[DFT (PBE)] K2ZrMoSe6 (#123), at a pressure of 6 GPa: computed VBM–CBM gap = 0.00 eV
[DFT (PBE)] PtZnSe2 (#12): computed VBM–CBM gap = 0.24 eV
[rev-vdW-DF2] Pb2SnO3 (#11): computed VBM–CBM gap = 0.52 eV
[HSEsol] ordered CuIn0.5Ga0.5Se2 (#82): computed VBM–CBM gap = 1.00 eV
[GW (G₀W₀@PBE)] YAl4BN6 (#156): computed VBM–CBM gap = 3.81 eV
[DFT (PBEsol)] mullite-type Bi2Al4O9, -2.25% (001) biaxial strain: computed VBM–CBM gap = 2.55 eV
[HSE06 hybrid DFT] TaNbO5 (#10): computed VBM–CBM gap = 4.05 eV
[DFT (PBE)] ordered AlAs0.5Sb0.5 (#160), +2.25% [1-100]/[0001] shear strain: computed VBM–CBM gap = 0.35 eV
[BLYP] TiSO5 (#62), -2% uniaxial strain parallel to [010]: computed VBM–CBM gap = 2.16 eV
[HSE06@PBE] hexagonal ZnSe: computed VBM–CBM gap = 2.17 eV [observed: band gap = 2.83 eV (wurtzite, 300 K)]
[PBE0@PBE] SiO2 (#5): computed VBM–CBM gap = 8.24 eV [observed: SiO2 (phase not stated): band gap = 9.2 eV]
[DFT (PBE)] Fe2Co6NiSi3 (#139): computed VBM–CBM gap = 0.00 eV